| crystal | symmetry | case | functional | remark | result |
|---|---|---|---|---|---|
| monoclinic zirconium(IV) oxide | P2_1/c | complex formed by zirconium-site aluminum and oxygen-site carbon (Al_{Zr}–C_{O}), charge +2, spin 1/2, on the O site with 3 Zr at a mean 2.09 Å, about C1 symmetry, nucleus: Zr with 7 O at 2.03 to 2.36 Å, 3.41 Å from the atom with the most spin | PBEsol on HSE06 geometries | - | e²qQ/h (⁹¹Zr) -37.2 MHz; Voronoi spin population of the atom 0.014 electrons |
| 3C-carborundum | - | silicon-site magnesium (Mg_{Si}), net spin 2 μB at charge 0 and 1 μB at charge -1 | r²SCAN | - | mass-weighted lattice relaxation ΔQ between the 0 and -1 charge states 0.65 amu^½ Å; max. atomic displacement, 0/-1 0.06 Å |
| shorted capacitor with a tetragonal PbTiO3 (001) ferroelectric layer (P4mm) on SrRuO3(001) and under SrVO3(001), each electrode SrO-terminated at the film | - | 17 cation planes thick, ending in TiO2, cubic perovskite SrRuO3 and cubic perovskite SrVO3 strained to fit the film, abrupt single-domain model, polarized away from the top interface, at the interface that the polarization points toward | r2SCAN+rVV10 | not checked against measurements | distance between the film's outermost cation plane and the first electrode plane 1.94 Å; buckling Δz of the first electrode plane 0.26 Å; area-normalized Bader charge of the adjacent half-electrode -0.18 e/nm²; mean O Bader charge (outermost O sites of the film) -1.29 e; maximum height of the film's O atoms above its outermost cation plane -0.18 Å |
| the reactant complex of the gas-phase protolysis Zr(OH)2F2 + H2O → Zr(OH)3F + HF | - | singlet | PBE0-D3(BJ)//ωB97X-D3(BJ) | not checked against measurements | ΔH(298 K) relative to separated reactants -53.4 kJ/mol |
| wurtzite ZnO doped with 8.33% Cd on the cation sites | - | (0001) film at +2% biaxial strain, one quasi-random Zn44Cd4O48 cell | r²SCAN | not checked against measurements | squared thickness-mode coupling factor k_t² 14.3 % |
| Si3N4/Al0.25Ga0.75N stack with interfaces on the polar Al0.25Ga0.75N faces | - | N atom (bonded to 3 Si at 1.66 to 1.73 Å; 2.3 Å from the defect's centre; 3.9 Å into the amorphous Si3N4 from the interface at the N face (000-1) of Al0.25Ga0.75N) at an N vacancy (charge -1; 4.0 Å into the amorphous Si3N4 from the interface at the N face (000-1) of Al0.25Ga0.75N) in a stack | r2SCAN ΔSCF on HSE06 geometries | atoms' shifts narrowly missed their lab check; one small model of the interface; a bond of the stack has broken | defect-induced shift in the N 1s binding energy of the same atom -0.54 eV |
| MgO | Fm-3m | Cu on Mg's site, charge +1, spin 1, about Oh symmetry, nucleus: Mg with 6 O at 2.08 to 2.11 Å, 2.98 Å from the atom with the most spin, mean of 12 alike | HSE | the isotropic part lacks core polarization | ²⁵Mg isotropic hyperfine coupling constant 0.44 MHz; b(²⁵Mg) = (A∥ − a)/2 -0.12 MHz |
| amorphous Ga-Zn-O with Ga:Zn = 2:1 | - | Ga atom (neighbours O at 1.85, 1.88, 1.89, 1.97 and 2.04 Å; nearest metal Zn at 2.85 Å; 3.62 Å from the defect) at an O vacancy (charge +1; the missing O was bonded to 2 Ga and 1 Zn; nearest metals Ga at 1.6 Å, Zn at 1.8 Å, Ga at 3.1 Å, Zn at 3.3 Å and Ga at 3.5 Å) | r²SCAN | not checked against measurements; a learned potential made the glass; this method's Ga and In couplings were 30 to 70% too small in two measured radicals; the isotropic part lacks core polarization; this form is never the stable one in HSE06 | isotropic ⁶⁹Ga hyperfine interaction A_iso 40.4 MHz; gallium-69 principal hyperfine value of least magnitude 38.4 MHz; ⁶⁹Ga hyperfine coupling Ayy (intermediate-magnitude principal value) 39.8 MHz; principal value of A(⁶⁹Ga) with the largest magnitude 43.0 MHz |